Pm-3m TmTl(100) on Fm-3m LiI(100) was studied in r²SCAN+rVV10 (remark: this method failed a lab check: work of separation), where its work of separation equals 0.565 J m-2.
rhenium(0001) (P63/mmc) on top of zirconium nitride (100) (Fm-3m) was studied in r²SCAN+rVV10, where its work of separation equals 3.05 J m-2, its shortest interatomic distance across the interface equals 2.16 Å and its work function of Re minus that of ZrN equals 3.04 eV.
P42/mnm IrO2(100) on P42/nmc HfO2(100) was studied in r²SCAN+rVV10 (remark: this method failed a lab check: work of separation), where its work of separation equals 2.21 J m-2.
Within r²SCAN+rVV10, carbon(0001) (P63/mmc) on top of K3OI(100) (Pm-3m) (remark: this method failed a lab check: work of separation) is found to have a work of separation of 0.401 J m-2.
Within r²SCAN+rVV10, lanthanum nitride (100) (Fm-3m) on top of neodymium nitride (100) (Fm-3m) is found to have a work of separation of 1.78 J m-2, a shortest interatomic distance across the interface of 2.59 Å and an interfacial dipole of -0.513 eV.
Within r²SCAN+rVV10, I41/a BaWO4(101) on I-42d CuBS2(101) is found to have a work of separation of 0.855 J m-2, a shortest interatomic distance across the interface of 1.90 Å and an interfacial dipole of -1.79 eV.
zinc telluride (110) (F-43m) on top of strontium selenide (100) (Fm-3m) was studied in r²SCAN+rVV10, where its work of separation equals 0.256 J m-2, its shortest interatomic distance across the interface equals 2.55 Å and its interfacial dipole equals 0.971 eV.
calcium fluoride (111) (Fm-3m) on top of silver sulfate (001) (Fddd) was studied in r²SCAN+rVV10, where its work of separation equals 0.519 J m-2, its shortest interatomic distance across the interface equals 2.29 Å and its interfacial dipole equals -0.305 eV.